r2SCAN meta-GGA predicts that Bi3 In3 S7 Se1 (Cm) has a mean density of states in a window of roughly ±0.4 eV centred on EF of 0.231 states/eV per atom and a formation energy referenced to the R-3m phases of In3Bi3Se8 and In3Bi3S8 of 1.863 meV/atom. HSE06 hybrid DFT predicts that a substitutional Li impurity at the Mg site (Li_Mg) (next to 1 Au, 8 Mg and 3 Pt) in Au2 Mg7 Pt2 (Imm2) (x_Li = 2.86%) has a mean density of states in a window of roughly ±0.4 eV centred on EF of 0.293 states/eV per atom. DFT-LDA gives a substitutional Hf impurity at the Zr site (Hf_Zr) in F6 Ti1 Zr1 (R-3m) (1 of 4 replaced) a mean density of states in a window of roughly ±0.4 eV centred on EF of 0.468 states/eV per atom, a total spin moment per cell of 0.000 Bohr magnetons and a maximum local spin moment of 1.403 Bohr magnetons. WC predicts that Sc2MnNi2 (C2/m) has a mean density of states in a window of roughly ±0.4 eV centred on EF of 0.930 states/eV per atom and a maximum local spin moment of 3.198 Bohr magnetons. r2SCAN+SOC predicts that a substitutional Mo impurity at the Nb site (Mo_Nb) in Nb1 Sc2 Zn1 (P4/mmm) (1 of 8 replaced) (remark: doubtful: the average over energy may be far from the value at the Fermi level itself, and can even change the other way) has a mean density of states in a window of roughly ±0.4 eV centred on EF of 0.847 states/eV per atom. HSEsol predicts that Ir2 Mg1 O6 (P4_2/mnm) has a mean density of states in a window of roughly ±0.4 eV centred on EF of 0.234 states/eV per atom. SOGGA gives a substitutional S impurity at the P site (S_P) in As1 P2 Ta3 (P-6m2) (1 of 8 replaced) a mean density of states in a window of roughly ±0.4 eV centred on EF of 0.187 states/eV per atom. optB88-vdW predicts that a neutral Ca monovacancy (V_Ca) in Al2 Ca1 Zn2 (I4/mmm) (25 atoms/cell) has a mean density of states in a window of roughly ±0.4 eV centred on EF of 0.386 states/eV per atom.